Computed values

According to r2SCAN + T-matrix and Boltzmann transport, Cd on Ga's site in β-Ga2O3 (C2/m) (octahedral Ga site, charge -1, no free-carrier scattering, 1e20 defects/cm³, averaged over directions) (remark: this method missed its lab check on dopants that give free carriers; the defect's scattering is probably a little low; probably a little high, from the phonon mesh) has a reduction of the lattice thermal conductivity at 300 K of 19 % and an added thermal resistivity at 300 K of 12 m K/kW.

At the HSE06 (partly with r2SCAN force constants) + T-matrix and Boltzmann transport level, a vacancy on N's site in wurtzite InN (P63mc) (charge +1, no free-carrier scattering, 1e20 defects/cm³, averaged over directions) (remark: the same calculation in r2SCAN missed its lab check on dopants that give free carriers; the defect's scattering is probably a little low; a lower structure may have been missed; this charge state may not be the stable one) shows a reduction of the lattice thermal conductivity at 300 K of 66 % and an added thermal resistivity at 300 K of 15 m K/kW.